Simulation summary

Crystal & Symmetry & System & Method & Result \\
\hline
Pd5Ag2Bi & I4/mmm & - & GGA-PBEsol & volume per atom 16.1 Å3/atom \\
zirconium copper fluoride ZrCuF$_6$ & Fm$\bar{3}$m & same cell size and shape as ZrAuF$_6$ & r²SCAN & near-E$_F$ spin polarization -100 %; largest single-site spin moment (m$_{max}$) 0.809 μB \\